Computed values

Formula & Space group & Case & Theory & Remark & Result \\
\hline
BeCl + Cl channel of gas-phase BeCl2 dissociation & - & - & B2GP-PLYP-D3(BJ)//ωB97X-D3(BJ) & not checked against measurements & bond dissociation energy (BDE) at 0 K 5.45 eV \\
F on Se's site in free-standing monolayer GaSe & - & - & HSE06 hybrid DFT & such sites, shapes and spins missed their lab check & spin magnetic moment per supercell, charge state +1 0.0 Bohr magnetons; d_NN(F–Ga), q = +1 2.03 angstrom; q_Bader(F), charge state +1 -0.81 e; spin magnetic moment per supercell, charge state 0 1 Bohr magnetons; d_NN(F–Ga), q = 0 1.98 angstrom; q_Bader(F), charge state 0 -0.82 e \\
a 4-atom Co cluster on θ-TaN(0001), with a full layer of NH in the places of the next N & - & lowest form found, unreacted with the surface & r²SCAN+rVV10 & this method missed its lab check; a lower flat form between the capping groups may have been missed; rests on an intact structure that is metastable against reacting with the surface; the program warned about an electronic state; the slab's magnetism may be an artefact; a cluster changed between flat and heaped in this method; its magnetic state differs between methods; an idealized termination & reaction energy for dissociation into adsorbed fragments of 2 and 2 atoms 1.61 eV \\
GaAs & F-43m & ordered alloy with Sb on 1 of 4 As sites, neutral Ga4As3Sb cell of symmetry P-43m, in shear on (111) along [11-2], other stresses relaxed & r2SCAN meta-GGA & - & Ga-As bond length (most elongated bond of this type) under a shear strain of 17.5% 2.528 angstrom; Ga-As bond length (most elongated bond of this type) under a shear strain of 21% 2.538 angstrom; Ga-As bond length (most elongated bond of this type) under a shear strain of 24.5% 2.545 angstrom; Ga-As bond length (most elongated bond of this type) under a shear strain of 28% 2.552 angstrom; Ga-As bond length (most elongated bond of this type) under a shear strain of 31.5% 2.557 angstrom; Ga-As bond length (most elongated bond of this type) under a shear strain of 35% 2.565 angstrom \\
rutile tin dioxide & - & cerium replacing tin & DD-RSH-CAM & this charge state isn't settled & minimum Ce–O interatomic distance in charge state +2 2.14 angstrom; Ce dopant offset from the lattice site at q = +2 0.08 angstrom; minimum Ce–O interatomic distance in charge state +1 2.09 angstrom; Ce dopant offset from the lattice site at q = +1 0.25 angstrom; minimum Ce–O interatomic distance in charge state 0 2.19 angstrom; Ce dopant offset from the lattice site at q = 0 0.00 angstrom \\
low-density amorphous SiO2 & - & one Ne atom, at one cell's bottleneck, in a ring of 9 Si and 9 O atoms, centred 2.68 Å from the nearest atom of the undisturbed glass, closest contact Ne to O 2.74 Å & PBE0-D3(BJ) on r²SCAN+rVV10 geometries & not checked against measurements; the glass is a bond-switching model & E_a for permeation (highest transition state on the easiest route through the glass vs. the free gas) -0.01 eV; percolation barrier for diffusion through the glass, measured from the deepest site 0.08 eV \\
wurtzite AlN with 16.7% Sc on the cation sublattice & - & (0001) film at +2% biaxial strain, one quasi-random Al40Sc8N48 cell & r²SCAN+rVV10 & this method missed its lab check & thickness coupling coefficient kt² 21.2 % \\
gas-phase protolysis NiCp2 + CH3OH → Ni(CH3O)Cp + CpH & - & - & r²SCAN-D4//ωB97X-D3(BJ) & the same calculation in ωB97M-V missed its lab check on transition metals' reaction enthalpies & Δ_rH(298 K) 95.8 kJ mol⁻¹ \\
low-density a-InGaZnO4 model with ρ = 5.24 g·cm⁻³ & - & In atom (with a share of the trapped electrons; neighbours O at 2.09, 2.17, 2.23 and 2.46 Å; nearest metal In at 2.96 Å; 2.99 Å from the defect) at interstitial H (charge -1; as a hydroxyl; nearest metals Ga at 2.5 Å, In at 2.6 Å, Zn at 2.8 Å, In at 3.0 Å and In at 3.1 Å) & r2SCAN meta-GGA & such values missed their lab check, which had only other elements; a learned potential made the glass; metals trap two of the electrons, and in HSE06 such forms are almost never as stable as charge +1 & ¹¹⁵In C_Q -153 MHz; asymmetry η_Q of the quadrupole coupling tensor 0.69 \\
tetragonal (P42/nmc) Hf0.5Zr0.5O2 with Ce on 6.25% of the cation sites & - & clamped to the polar phase's (111) plane at 0% biaxial strain, in its own lowest orientation, one quasi-random Hf15Zr15Ce2O64 cell & r2SCAN meta-GGA & the same calculation in r2SCAN+rVV10 missed its lab check & energy relative to the polar orthorhombic Pca2_1 film 46.1 meV per formula unit \\
SiMe3(NMe2) adsorbed on bare InP(110) & - & coverage 0.68 per nm², intact & r²SCAN+rVV10 & - & length of the shortest adsorbate-to-surface N-In bond 2.39 angstrom; largest adsorption-induced change in Si-N bond length 0.082 angstrom; largest adsorption-induced change in C-N bond length 0.032 angstrom; largest adsorption-induced change in Si-C bond length -0.013 angstrom \\
(Ca, Hf)-codoped w-AlN with Ca on 8.33% and Hf on 8.33% of cation sites & - & (0001) film at +2% biaxial strain, one quasi-random Al40Ca4Hf4N48 cell & r2SCAN meta-GGA & the same calculation in HSE06 missed its lab check & computed electronic band gap (counting any defect levels) 2.94 eV \\